Calculated properties

When HfTi2AlN [Cmcm] is calculated with r2SCAN meta-GGA, the a is 3.125 Å, the lattice parameter b is 10.78 Å, the c-axis lattice parameter is 8.756 Å, the calculated density is 7.096 g/cm3, the average nearest-neighbour interatomic distance is 2.255 Å and the minimum interatomic distance is 2.091 Å.

When the (110) surface of RhCo [I41/amd] (10.2 Å film) is calculated with HSE06 hybrid DFT, the computed E_gap is 0.00 eV.

We ran PET-OMAD-S (machine-learned potential) on In2AlBSb4 [Cm] and found that its volume per atom is 28.4 Å³ per atom.

When Hf2CrSi2 [P4/mbm] is calculated with SevenNet-0 (machine-learned potential) (remark: doubtful: the cell is unstable against strain in DFT), the G_Hill is 55.47 GPa, the VRH-averaged elastic modulus E is 148.9 GPa, the C11 is 210.9 GPa, the C12 is 122.9 GPa, the C13 is 133.5 GPa and the C33 is 213.5 GPa.